Calculated properties

r²SCAN ΔSCF on r²SCAN+rVV10 geometries gives a surface Ge atom (bonded to 3 Ge, and to Cl of the adsorbate; 0.7 Å below the adsorbate-free surface's top heavy atom) beside intact adsorbed TaCl5 on bare Ge(100) in the p(2×2) buckled-dimer reconstruction (θ = 0.78 nm⁻²) (remark: its lab check passed, but had no case like this; a 3p hole stands in for the 3d one) a BE(Ge 3d5/2) relative to E_vac of the surface prior to adsorption (single-line experimental calibration) of 34.18 eV, a Ge 3d5/2 CLS relative to the substrate component of 0.38 eV, a Ge 3d5/2 XPS shift due to initial-state effects, measured from the substrate's own peak of 0.30 eV and a Ge 3d5/2 final-state shift vs. the substrate line of 0.08 eV.